[PBE] ordered Zr0.25Ti0.75O2 (space group No. 6), point defect Ga_Ti (site 1 of 3), 1 of 6 replaced (remark: doubtful: it includes the strain energy of another functional's geometry): substitution energy = 6.3 eV